Simulation summary

Crystal  Symmetry  Method  Energy of formation [eV per atom]
TaNb2Ga  P4/mmm  r²SCAN  -0.24